a-Ge0.18Sb0.31Se0.1S0.41 by r2SCAN+rVV10 (remark: a learned potential made the glass) => material density 4.254 g cm⁻³, Young's modulus 22.9 GPa, average coordination number 2.70, mean bond length 2.485 Å, ΔE_f -0.160 eV atom⁻¹
a-Hf0.48Sc0.23Al0.19La0.1O1.74 by r2SCAN+rVV10 (remark: a learned potential made the glass) => material density 6.888 g cm⁻³, Young's modulus 126 GPa, average coordination number of the cations 6.00, mean bond length 2.109 Å, ΔE_f -3.66 eV atom⁻¹
amorphous As29Ga19Te52 by r2SCAN+rVV10 (remark: a learned potential made the glass) => material density 5.337 g cm⁻³, Young's modulus 25.7 GPa, average coordination number 2.89, mean bond length 2.631 Å, ΔE_f -0.0765 eV atom⁻¹
a-Si0.67P0.23Al0.1O2.065 by r2SCAN+rVV10 (remark: a learned potential made the glass) => material density 2.319 g cm⁻³, Young's modulus 63.1 GPa, average coordination number of the cations 4.03, mean bond length 1.614 Å, ΔE_f -2.82 eV atom⁻¹
a-Ge0.38Te0.22Se0.4 by r2SCAN+rVV10 (remark: a learned potential made the glass) => material density 4.704 g cm⁻³, Young's modulus 19.7 GPa, average coordination number 2.74, mean bond length 2.492 Å, ΔE_f -0.0955 eV atom⁻¹
a-Si0.71Ba0.29O1.71 by r2SCAN+rVV10 (remark: a learned potential made the glass) => material density 3.463 g cm⁻³, Young's modulus 54.3 GPa, average coordination number of the cations 4.97, mean bond length 2.138 Å, ΔE_f -3.10 eV atom⁻¹
a-Lu0.5Zr0.31Hf0.19O1.75 by r2SCAN+rVV10 (remark: a learned potential made the glass) => material density 8.083 g cm⁻³, Young's modulus 134 GPa, average coordination number of the cations 6.27, mean bond length 2.182 Å, ΔE_f -3.73 eV atom⁻¹
amorphous silicon magnesium oxynitride (Mg/(Si+Mg) = 0.19, N/(N+O) = 0.77) by r2SCAN+rVV10 (remark: a learned potential made the glass) => material density 2.932 g cm⁻³, Young's modulus 201 GPa, average coordination number of the cations 4.09, mean bond length 1.802 Å, ΔE_f -1.50 eV atom⁻¹